Computed values

We ran r2SCAN meta-GGA on Nb3V2Ge (space group C2/c) and found that its density is 7.90 g/cm³, its energy above competing phases is 36 meV/atom, its cohesive energy is 5.67 eV/atom and its states at Fermi level is 0.90 per eV per atom. We ran r2SCAN meta-GGA on the CaCo4N4(100) surface (space group I4/m) and found that its surface energy is 0.81 J/m². We ran r2SCAN meta-GGA on MnThN3 (space group Pm-3m) (remark: the magnetic order is undecided) and found that its magnetic moment is 0.00 μB per atom. When MgTa2N4 (space group Pnma) is calculated with r2SCAN meta-GGA, the density is 9.39 g/cm³, the energy above competing phases is 131 meV/atom and the cohesive energy is 6.42 eV/atom. We ran r2SCAN meta-GGA on SrSnN2 (space group R-3m) and found that its shear modulus is 80 GPa and its Young's modulus is 202 GPa. When the Mg3Be2(CN2)5(111) surface (space group C2/m) is calculated with r2SCAN meta-GGA (remark: perhaps lowered by a distortion), the surface energy is 0.43 J/m². We ran r²SCAN+rVV10 on the In2TeS4(100) surface (space group I4/m) and found that its surface energy is 0.39 J/m². We ran r²SCAN+rVV10 on LaSnTaO6 (space group P21/m) and found that its magnetic moment is 0.00 μB per atom. We ran r²SCAN+rVV10 on Bi3InTe6 (space group P21/c) (nonmagnetic calculation) and found that its volume is 35.5 Å³ per atom. When CoIn (space group P6/mmm) is calculated with r2SCAN meta-GGA, the bulk modulus is 101 GPa. When magnesium telluride (space group P42/mmc) is calculated with HSE06 hybrid DFT, the calculated band gap is 0.72 eV. Experiment gives MgTe (zincblende, F-43m) a band gap of 3.4 eV (direct, low temperature). When SrCo3(P2O7)2 (space group P21/c) is calculated with r²SCAN+U, the bulk modulus is 98 GPa. We ran r²SCAN+rVV10 on Tm2GeTe4 (space group Fd-3m) and found that its density is 6.36 g/cm³ and its energy above competing phases is 101 meV/atom. We ran r2SCAN meta-GGA on Ir2Au3 (space group I4/mmm) and found that its formation energy is 0.44 eV per atom. When Ru2IrO5 (space group C2/c) is calculated with r2SCAN meta-GGA, the formation energy is -0.92 eV per atom. We ran r2SCAN meta-GGA on the Ca2Ni7(10-11) surface (space group R-3m) and found that its surface energy is 1.55 J/m².